Computed values

| Crystal | Space group | Theory | Result |
|---|---|---|---|
| Cs3SrCd2Cl9 | P-3m1 | r2SCAN+rVV10 | occupation n_5p per Cs atom 6.0; centre of gravity of the occupied Cs 5p states with respect to the top of the valence band -5.91 eV; occupation n_4d per Cd atom 10; centre of gravity of the occupied Cd 4d states with respect to the top of the valence band -6.37 eV; occupation n_3p per Cl atom 5.8; centre of gravity of the occupied Cl 3p states with respect to the top of the valence band -0.99 eV |
| Au2ScYSi2 | P3m1 | DFT-r2SCAN | maximum ρλ over the transport axes 136 ×10⁻¹⁶ Ω m² |
| Sn3Ni2Sc2 | Cmcm | DFT-r2SCAN | lightness in the CIE L*a*b* color space 75; CIELAB a* 2; b* value -1; metric chroma C*_ab 2 |
| Zn4MoV | F-43m | DFT-r2SCAN | lightness in the CIE L*a*b* color space 81; CIELAB a* -4; b* value 1; metric chroma C*_ab 4 |
| CoGe13Si17P | P1 | DFT-r2SCAN | formation enthalpy 0.0 eV atom⁻¹ |
| RhY3C4 | Immm | DFT-r2SCAN | interband contribution to ε_2 at 0.5 eV 9.3; interband contribution to ε_2 at 0.75 eV 9.3; interband contribution to ε_2 at 1 eV 16; interband contribution to ε_2 at 1.25 eV 16; interband contribution to ε_2 at 1.5 eV 15; interband contribution to ε_2 at 2 eV 18 |
| CsZnCl3 | C2/m | r2SCAN+rVV10 | occupation n_5p per Cs atom 6.0; centre of gravity of the occupied Cs 5p states with respect to the top of the valence band -5.90 eV; occupation n_3d per Zn atom 10; centre of gravity of the occupied Zn 3d states with respect to the top of the valence band -4.87 eV; occupation n_3p per Cl atom 5.7; centre of gravity of the occupied Cl 3p states with respect to the top of the valence band -1.20 eV |
| NbIBr3 | Immm | r2SCAN+rVV10 | Bader partial charge averaged over Nb sites 1.78 e; Bader partial charge averaged over I sites -0.40 e; Bader partial charge averaged over Br sites -0.46 e |